First-principles data

PBEsol predicts that the band of the Hf-Cl stretch of Cl bonded to Hf (one mode per cell) at the reacting site before the step HfCl3* → HfCl2* + Cl* (earlier: HfCl4 dissociates at its bond to Cl) on bare monoclinic ZrO2 (-111) slab (1.3 nm² supercell) (remark: not checked against measurements) has an IR intensity per cell from the dynamic dipole normal to the surface of 20 km/mol.

r²SCAN gives an added sulfur atom in amorphous MoN (averaged over cells) (remark: not checked against measurements; a most stable site has a host atom moved to another place, and a lower one may have been missed; an unconverged hop may be higher; leaves out a cell with no converged saddle; a learned potential made the glass) a ZPE correction to ED of 0.00 eV.

HSE06 gives an interstitial iron atom (Fe_i) in GaAs (charge +2, spin 2, about C3v symmetry, nucleus: As with 4 Ga at 2.43 to 2.46 Å, 4.7 Å from the atom with the most spin, mean of 3 alike) (remark: the isotropic part lacks core polarization; in a test radical the isotropic part was over 25% off the all-electron value) a ⁷⁵As principal hyperfine coupling constant of smallest magnitude of 1.89 MHz, a ⁷⁵As A-tensor principal value (second largest in magnitude) of 2.42 MHz and a ⁷⁵As A-tensor principal value A3 (ordered by increasing magnitude) of 3.69 MHz.

harmonic transition-state theory on RPBE//rev-vdW-DF2 gives the reaction AlH3(N(CH3)3)* → AlH2(N(CH3)3)* + H* on Al-terminated RuAl(100) precovered with 3.1 (Cp) per nm² (1.61 nm² surface supercell) (remark: may be too fast, as any rise to the separated fragments isn't counted) a log10 of the probability of reaction per impinging gas molecule at 300 °C, provided the layer does not block it of -17.1.

RPBE predicts that an Al monomer on Ni(100) has a d(ad–Ni), shortest, most stable site of 2.39 Å, an adsorption height at the most stable site, measured from the clean surface's topmost atom of 1.59 Å, a Bader charge q in the most favorable site of 1.07 e and a size of the adatom's Hirshfeld spin moment at its lowest-energy binding site of 0.03 μB.

rev-vdW-DF2 predicts that the reaction Ti(N(CH3)2)2Cl2* → Ti(N(CH3)2)Cl2* + N(CH3)2* on Al-terminated Al3Ti(110) precovered with 8.6 Cl per nm² (1.4 nm² surface supercell) (remark: this method missed its lab check on clean surfaces' barriers; the surface itself rearranges; the program warned about an electronic state; may include a further rebuilding of the surface; the layer is metastable; only an estimate, as no saddle converged; it binds differently on the clean surface) has a difference in gas-referenced transition-state energy between the covered and clean surfaces (covered − clean) of 4.37 eV.

HSE06 on r2SCAN geometries predicts that an In atom (bonded to 6 O; 3.66 Å from the defect) at an O vacancy (charge 0; the missing O was bonded to 2 In and 1 Ga; nearest metals In at 1.4 Å, Ga at 1.8 Å, In at 2.9 Å, In at 3.3 Å and Zn at 3.5 Å) in amorphous In-Ga-Zn oxide (In:Ga:Zn = 3:1:1) (remark: such values missed their lab check, which had only other elements; a learned potential made the glass; includes a lasting rearrangement of the glass) has a ¹¹⁵In C_Q of -169 MHz.

r²SCAN gives a Ga atom (bonded to 4 O; 3.91 Å from the defect) at interstitial H (charge -1; as a hydroxyl; nearest metals Ga at 2.4 Å, Zn at 2.4 Å, Zn at 2.5 Å, Ga at 3.0 Å and Ga at 3.4 Å) in amorphous gallium zinc oxide with an atomic Ga:Zn ratio of 2:1 (remark: not checked against measurements; a learned potential made the glass; metals trap two of the electrons; includes a lasting rearrangement of the glass; without the cell's charged background, about 0.2 eV higher per unit of positive charge; with the core hole its sign may differ) an initial-state ΔBE(Ga 1s) vs. the Ga mean in the defect-free film of -0.03 eV and a change in the atom's initial-state Ga 1s binding energy on introducing the defect of -0.29 eV.

optB88-vdW//rev-vdW-DF2 gives H2 on the Ru(10-15) surface at a 2,3-dimethyl-1,3-butadiene precoverage of 1.8 molecules nm⁻² (1.69 nm² cell, dmbd: 2,3-dimethylbutadiene) (remark: the same calculation in rev-vdW-DF2 missed its lab check on clean surfaces; an adsorbed state may be short-lived; it may split as it lands; the clean surface's cell may differ in width) a ΔE_ads relative to the clean surface (positive = weaker adsorption) of 0.07 eV.

r2SCAN+rVV10 predicts that a Re monomer on W(100) (remark: the slab's magnetism may be an artefact) has an adatom–W bond length (shortest) at the lowest-barrier diffusion transition state of 2.38 Å, a transition-state height above the clean surface's topmost atom, for the lowest-barrier hop of 1.89 Å, a QTAIM (Bader) charge at the saddle point of the lowest-barrier hop of -0.47 e and an adatom spin moment magnitude (Hirshfeld) at the lowest-barrier hopping saddle point of 1.40 μB.

rev-vdW-DF2 gives Al(CH3CH(CH2)CH3)3 adsorbed on Al/Ni-terminated NiAl(110) precovered with 1.8 PF3 per nm² (1.64 nm² surface supercell) (remark: an adsorbed state may be short-lived) a net atoms-in-molecules (AIM) charge of the adsorbate of -0.15 e, an adsorption-induced work function change of -0.30 eV and a highest adsorbate normal-mode frequency (harmonic approximation) of 3010 cm⁻¹.

rev-vdW-DF2 predicts that HCOO(a) → CO2(a) + H(a) on the Pt(111) facet has a length of the breaking C-H bond in the transition state of 1.23 Å, an imaginary frequency of the transition state (magnitude, rigid slab) of 167 cm⁻¹, a net Bader charge of the adsorbate at the transition state of -0.43 e and a ZPE difference between transition state and initial state of -0.13 eV.

DD-PBE0 on HSE06 geometries predicts that a zirconium–titanium defect pair (Zr_Al–Ti_Al) in AlN (charge +1, spin 1/2, about Cs symmetry, nucleus: Al with 4 N at 1.88 to 1.93 Å, 3.0 Å from the atom with the most spin) (remark: the isotropic part lacks core polarization) has a ²⁷Al isotropic hyperfine coupling constant of 23.1 MHz and a ²⁷Al dipolar hyperfine coupling b (A∥ = a_iso + 2b) of 1.08 MHz.

HSE06-D3(BJ)//r2SCAN+rVV10 with a CCSD(T) cluster correction gives the etch step (*O)3Si(OSi(CH3)3) + HCl(g) → (*O)3SiCl + Si(CH3)3(OH)(g) (HCl replacing OSi(CH3)3) on amorphous SiO2 with 2.1 OSiMe3 and 2.1 OH per nm² (at the Si that starts bonded to O at 1.59, O at 1.61, O at 1.65 and O at 1.65 Å, whose 1.59 Å bond breaks, 1.45 nm² cell) (remark: r2SCAN+rVV10 missed its lab check on barriers; a higher saddle may lie on the way; one patch of a glass that a learned potential made; one site of one small amorphous model; the saddle covers only a later part of the step; the saddle covers only part of the step) a reverse activation energy relative to the adsorbed products of 0.92 eV.

LAK on r2SCAN geometries gives an O atom (bonded to 2 In and 2 Zn at 1.97 to 2.27 Å) in amorphous indium zinc oxide with an atomic In:Zn ratio of 1:2 (defect-free, melt-quenched sample 3) (remark: such values missed their lab check; a learned potential made the glass; the sign means little, as η is near 1) a ¹⁷O quadrupolar coupling constant C_Q of 2.07 MHz.

r²SCAN predicts that Cr migration by the vacancy mechanism in NbB2 (P6/mmm) (on Nb's site, paired with a vacancy of Nb) has a Bader charge on Cr in the most stable configuration of 1.10 e, a magnetic moment of the chromium atom in the minimum-energy configuration of 2.73 μB, a relaxation volume Ω_rel of the lowest-energy state of -6.9 Å³, a closest Cr-B contact in the lowest-energy structure of 2.41 Å and a closest Cr-Nb contact in the lowest-energy structure of 3.10 Å.

LAK on r2SCAN geometries gives an O atom (bonded to 2 Ga and 1 Zn; 3.03 Å from the defect) at an O vacancy with one H 2.3 Å away (charge -1; as H on metal; the missing O was bonded to 2 In and 1 Ga; the metals nearest to the vacant site are Ga at 1.4 Å, In at 1.8 Å, In at 2.2 Å, Ga at 3.3 Å and Zn at 3.5 Å) in amorphous InGaZnO4 (cooled at 3 K/ps) (remark: such values missed their lab check; a learned potential made the glass; metals trap two of the electrons, and in HSE06 such forms are almost never as stable as charge +1) a ¹⁷O quadrupolar coupling constant C_Q of 5.06 MHz.

r2SCAN+rVV10//rev-vdW-DF2 predicts that the reaction cyclo[CH2CH2CH2CH2CH2CH2CH2CH]* → cyclo[CH2CH2CH2CH2CH2CH2CHCH]* + H* on Ir(100) (remark: the same calculation in rev-vdW-DF2 missed its lab check) has an activation energy from the adsorbed reactant of 0.11 eV.

DD-PBE0 on HSE06 geometries predicts that an yttrium–silicon defect pair (Y_Hf–Si_Hf) in m-HfO2 (defect charge 0, electron spin 1/2, point symmetry ~C1) (remark: a lower, rearranged state exists) has a total spin population on the Hf atoms of -0.02 electrons, a total spin population on the O atoms of 1.02 electrons, a total spin population on the Si atoms of 0.00 electrons and a total spin population on the Y atoms of 0.00 electrons.

r2SCAN+rVV10 predicts that the etch step (*C)3CH + CH3(g) → (*C)3C• + CH4(g) (CH3• taking H) on diamond(111) with one H on each top C atom (0.88 nm² supercell) has a C-H distance at the transition state (a bond that the reaction forms) of 1.44 Å, a scissile C–H bond length in the transition structure of 1.31 Å and a lower bound on the magnitude of the TS imaginary frequency of 1470 cm⁻¹.

PBEsol on r2SCAN geometries predicts that one impact of a neutral 50 eV Ar atom on Si(100)-(2×1), with one F on each dimer atom (incident along the normal, on a line that passes 1.28 Å from F 1.5 Å above the top and 1.26 Å from Si at the top, slab at 0 K) (remark: not checked against measurements; not converged with the k-mesh; one trajectory, not a mean) has a reaction energy for initial slab + free projectile → relaxed slab + outgoing species at rest of 8.66 eV.

HSE06 predicts that As substituting for Ga near the interface of HfO2 on GaAs(110) (1.1 Å from interface 2 toward the GaAs bulk, bottom (110) GaAs/HfO2 boundary, bonds to 3 As + 1 O) (remark: one site in one model; one charge is only metastable; this method missed its lab check) has a +1/0 trap level above the GaAs valence band edge of -0.11 eV, an EC − Et (+1/0, GaAs) of 1.36 eV, a +1/0 CTL referenced to the VBM of amorphous HfO2 of 3.00 eV and an energy from the +1/0 transition level up to the amorphous HfO2 CBM of 2.56 eV.

r2SCAN-D4/SMD//B3LYP-D4 gives the aqueous SiH2(OH)-GeH3 + HF + H3O⁺ reaction (Si–Ge cleavage, SiGe cluster model) (3 more waters included explicitly, 1 mol dm⁻³ etchant with its components already associated, proceeds associatively, not by the lowest path found) (remark: this method missed its lab check; ωB97M-V's barriers for Ge and SiGe are far above those from measured etch rates) an overall free-energy barrier ΔG‡ (25 °C, largest climb from the reactants or any earlier minimum) of 99.0 kJ/mol.

transition-state theory on PBEsol with r2SCAN+rVV10's prefactor gives a single In adatom at an A step (with a square microfacet) of Ag(111) (remark: the same calculation in r2SCAN+rVV10 missed its lab check on barriers; the prefactor is assumed, and may be tenfold off) an interlayer mass-transport rate per path, exchange mechanism, downward, at 25 °C of 1.1e+08 s⁻¹, an interlayer mass-transport rate per path, exchange mechanism, downward, at 100 °C of 6.8e+08 s⁻¹, an interlayer mass-transport rate per path, exchange mechanism, downward, at 250 °C of 5.4e+09 s⁻¹ and an interlayer mass-transport rate per path, exchange mechanism, downward, at 400 °C of 1.7e+10 s⁻¹.

rev-vdW-DF2 gives MoOCl3* → MoOCl2* + Cl* on the Si-terminated Mo5Si3(110) surface (remark: this method puts whole depositions too far uphill; a bond is so stretched that an adsorbate may be little more than its pieces) a reaction energy E_rxn, non-interacting separate adsorbates of -0.74 eV.

DD-r2SCAN predicts that a hydrogen–nitrogen defect pair (H_i–N_O) in cubic In2O3 (spin-polarized, total moment 0 μB at charge state +2 and 1 μB at charge state +1, not the lowest-energy structure but a metastable one at charge state +2) (remark: one charge is never the lowest (negative U); a lower electronic state was found; one vibration describes it poorly; such values missed their lab check) has a Huang–Rhys factor in charge state +2, starting from the geometry of charge state +1 of 35, an effective phonon energy at charge +2, +2/+1 configuration coordinate of 59 meV and an effective phonon energy at charge +1, +2/+1 configuration coordinate of 39 meV.

r2SCAN with half a core hole predicts that an O atom (neighbours Ga at 1.87 Å (which has 4 O), In at 2.08 Å (5 O), In at 2.19 Å (6 O); 3.76 Å from the defect) at an O vacancy (charge 0; the missing O was bonded to 2 In, 1 Ga and 1 Zn; nearest metals Zn at 1.5 Å, Ga at 1.6 Å, In at 2.7 Å, In at 2.7 Å and Zn at 3.2 Å) in amorphous 2:1:2 indium-gallium-zinc oxide (remark: such values missed their lab check; a learned potential made the glass) has an O K-edge absorption onset shift relative to the same atom without the defect of -0.27 eV and an O K-edge absorption centroid shift relative to the same atom without the defect of 0.07 eV.

PBEsol on r2SCAN geometries predicts that Cd migration by the vacancy mechanism in TiB2 (P6/mmm) (on Ti's site, paired with a vacancy of Ti, rich limits set by the pure elements or spontaneous vacancies, ignoring other compounds) (remark: the same calculation in r2SCAN missed its lab check; may not be converged with the cell's size; diffusion in real samples may be far faster) has a Q with thermal equilibrium vacancies (Ti-rich limit) of 11.06 eV and a Q with thermal equilibrium vacancies (B-rich limit) of 7.67 eV.

r2SCAN + T-matrix and Boltzmann transport predicts that an iron-for-carbon substitution (Fe_C) in 4H-SiC (4H, k-site C, charge state +1, 1 unpaired spin, Fe displaced off the site, resembling an interstitial next to a vacancy, free-carrier scattering excluded, 1e20 cm^-3) (remark: this method missed its lab check on dopants that give free carriers; the defect's scattering is probably a little low; leaves out scattering by the defect's spin or reorientation) has a mean phonon-defect scattering rate τ⁻¹ at a frequency of 2 THz of 0.83 ns⁻¹, a mean phonon-defect scattering rate τ⁻¹ at a frequency of 3 THz of 9.0 ns⁻¹, a mean phonon-defect scattering rate τ⁻¹ at a frequency of 4 THz of 250 ns⁻¹, a mean phonon-defect scattering rate τ⁻¹ at a frequency of 6 THz of 200 ns⁻¹, a mean phonon-defect scattering rate τ⁻¹ at a frequency of 8 THz of 170 ns⁻¹ and a mean phonon-defect scattering rate τ⁻¹ at a frequency of 12 THz of 150 ns⁻¹.

r2SCAN+rVV10 gives Ge on Ga's site in GaAlSb2 (P-4m2) (an ordered alloy) a N_unpaired (q = +1) of 0.0, a N_unpaired (q = 0) of 1 and a Ge local moment for q = 0 (PAW sphere) of 0.11 μB.

HSE06 on r2SCAN geometries gives an O atom (bonded to 2 Ga and 1 Zn; 3.21 Å from the defect) at an O vacancy holding one H (charge -1; as H on metal; the missing O was bonded to 2 Ga and 1 Zn; nearest metals Ga at 1.5 Å, Ga at 1.7 Å, Zn at 2.3 Å, Ga at 3.2 Å and Ga at 3.3 Å) in amorphous 1:3:2 indium-gallium-zinc oxide (remark: such values missed their lab check; a learned potential made the glass; metals trap two of the electrons, and in HSE06 such forms are almost never as stable as charge +1) a ¹⁷O quadrupolar coupling constant C_Q of 4.78 MHz.

rev-vdW-DF2//r2SCAN+rVV10 predicts that the reaction HfBr3* + F* + HBr(g) → HfBr4* + HF(g) at a top Hf atom (originally bonded to 6 F) on amorphous HfOF2 (1.39 nm² cell) (remark: not checked against measurements; a state may be metastable; one site of one small amorphous model) has a ΔE_rxn for the ligand-uptake step of 0.70 eV.